Task: estimate the DFT-LDA result for α-polonium.
Answer: density of states within about 0.2 eV of the Fermi energy 0.590 states/eV per atom and average band velocity magnitude at E$_F$ 15.71 10⁵ m/s

Q: What does HSE06 hybrid DFT give for a (001)-oriented film of CuLi$_2$Sn$_2$ (≈10 Å thick, Li → In substitution at the outermost Li sites) (remark: doubtful)?
A: The density of states within about 0.2 eV of the Fermi energy is 0.373 states/eV per atom.

Q: What does r2SCAN+rVV10 give for the CuMgP (10$\bar{1}$0) surface [P$\bar{6}$2m, no. 189] (10.9 Å thick layer)?
A: The density of states within about 0.2 eV of the Fermi energy is 0.091 states/eV per atom.

Q: What does r2SCAN meta-GGA give for the Ge$_6$TaTi$_2$ (001) surface [C222, no. 21] (6.7 Å thick layer)?
A: The density of states within about 0.2 eV of the Fermi energy is 0.871 states/eV per atom.

Task: estimate the HSEsol result for the N$_5$Nb$_3$Ti$_2$ (010) surface [C2/m, no. 12] (8.6 Å thick layer).
Answer: density of states within about 0.2 eV of the Fermi energy 0.279 states/eV per atom

Task: estimate the r2SCAN+rVV10 result for the AuBi$_2$Ni (10$\bar{1}$0) surface [P$\bar{3}$m1, no. 164] (3.8 Å thick layer).
Answer: density of states within about 0.2 eV of the Fermi energy 0.217 states/eV per atom

Task: estimate the HISS result for IrNb$_5$Rh$_4$ [P4/mmm, no. 123].
Answer: density of states within about 0.2 eV of the Fermi energy 0.674 states/eV per atom

Q: What does DFT-LDA give for the C$_7$Ta$_6$W (100) surface [C2/m, no. 12] (9.8 Å thick layer)?
A: The density of states within about 0.2 eV of the Fermi energy is 0.408 states/eV per atom.

Task: estimate the HSE06 hybrid DFT result for the BaCuGa$_2$Pd (110) surface [P4/nmm, no. 129] (8.7 Å thick layer).
Answer: density of states within about 0.2 eV of the Fermi energy 0.441 states/eV per atom

Task: estimate the r2SCAN meta-GGA result for the AgNi$_3$Sn$_3$ (010) surface [Cm, no. 8] (10.2 Å thick layer).
Answer: density of states within about 0.2 eV of the Fermi energy 0.631 states/eV per atom

Task: estimate the DFT-LDA result for the FeScZr$_2$ (110) surface [Pnma, no. 62] (7.7 Å thick layer).
Answer: density of states within about 0.2 eV of the Fermi energy 1.171 states/eV per atom

Task: estimate the HSE06 hybrid DFT result for the RuTi$_3$ (010) surface [Cmcm, no. 63] (13.3 Å thick layer).
Answer: density of states within about 0.2 eV of the Fermi energy 0.586 states/eV per atom

Task: estimate the DFT (PBEsol) result for the Ba$_2$MgSr (110) surface [P4/mmm, no. 123] (18.3 Å thick layer) (remark: doubtful).
Answer: density of states within about 0.2 eV of the Fermi energy 1.352 states/eV per atom

Task: estimate the r2SCAN+SOC result for VW2GeSi5 [I4mm].
Answer: density of states within about 0.2 eV of the Fermi energy 0.255 states/eV per atom

Task: estimate the MVS result for a (001)-oriented film of MgPtSc (around 8 Å in thickness, indices relative to the ordered structure's axes, outermost Sc exchanged for Ti).
Answer: density of states within about 0.2 eV of the Fermi energy 0.752 states/eV per atom

Q: What does DFT-LDA give for C$_4$SiTi$_2$W [P3m1, no. 156]?
A: The density of states within about 0.2 eV of the Fermi energy is 0.335 states/eV per atom.

Task: estimate the HSE12s result for Au$_2$La [Imma, no. 74].
Answer: density of states within about 0.2 eV of the Fermi energy 0.648 states/eV per atom

Q: What does DFT-LDA give for ScRhCoIn [F-43m]?
A: The density of states within about 0.2 eV of the Fermi energy is 0.357 states/eV per atom and the average band velocity magnitude at E$_F$ is 3.397 10⁵ m/s.

Task: estimate the r2SCAN meta-GGA result for the Pd$_2$SiY (100) surface [Pnma, no. 62] (7.3 Å thick layer).
Answer: density of states within about 0.2 eV of the Fermi energy 0.772 states/eV per atom

Q: What does r2SCAN+SOC give for the (101) surface of LaCu2P2 [I4/mmm] (11.0 Å film)?
A: The density of states within about 0.2 eV of the Fermi energy is 0.318 states/eV per atom.

Q: What does BEEF-vdW give for a (110)-oriented film of Al$_2$MnV (≈12 Å thick, Al → In substitution at the outermost Al sites) (remark: doubtful)?
A: The density of states within about 0.2 eV of the Fermi energy is 0.554 states/eV per atom, the spin polarisation near the Fermi level is -46.08 % and the largest local spin magnetic moment μ$_{spin}$ is 2.205 Bohr magnetons.

Task: estimate the optB88-vdW result for the Ba$_6$IrPt (11$\bar{2}$0) surface [R$\bar{3}$, no. 148] (11.4 Å thick layer).
Answer: density of states within about 0.2 eV of the Fermi energy 0.851 states/eV per atom

Q: What does DFT (PBEsol) give for a (10$\bar{1}$0)-oriented film of Mo$_2$Zn (~12 Å thick ({211} of the parent cubic lattice), outermost Mo replaced by W)?
A: The density of states within about 0.2 eV of the Fermi energy is 0.759 states/eV per atom.

Q: What does DFT (PBEsol) give for a (001)-oriented film of Al$_2$NiSc (≈13 Å thick, Al → Zn substitution at the outermost Al sites) (remark: doubtful: the average over energy may be far from the value at the Fermi level itself, and can even change the other way)?
A: The density of states within about 0.2 eV of the Fermi energy is 0.596 states/eV per atom.